First-principles data

FeW2O6 in P-1 was studied in r2SCAN+U, where its bulk modulus equals 193 GPa.
Within r2SCAN, AlS in Pnnm is found to have a bulk modulus of 39 GPa.
CuVMoO6 in C2 was studied in r2SCAN, where its bulk modulus equals 154 GPa.
Within r2SCAN, CsAmO4 in P21/c is found to have a bulk modulus of 46 GPa.
W3B2C in Cmcm was studied in r2SCAN+D4, where its bulk modulus equals 329 GPa.
RaIn4Se7 in Pmn21 was studied in r2SCAN, where its bulk modulus equals 22 GPa.
Within r2SCAN, ZnBe2S3 in Imm2 is found to have a bulk modulus of 90 GPa.
Within r2SCAN, FeNiB2 in Amm2 is found to have a bulk modulus of 262 GPa.
Sm7ScMo6O30 in R-3 was studied in r2SCAN+U, where its bulk modulus equals 139 GPa.
Within r2SCAN+rVV10, MgAl2Ge2 in P-3m1 is found to have a bulk modulus of 69 GPa.
YAlH6 in R-3m was studied in r2SCAN, where its bulk modulus equals 77 GPa.
Within r2SCAN, K3Na3Sc2In4O12 in P-3m1 is found to have a bulk modulus of 106 GPa.